Simulation summary

compound	symmetry	functional	shear modulus [GPa]	Young's modulus [GPa]
CoSb2O6	P-31m, #162	r2SCAN+U	66	171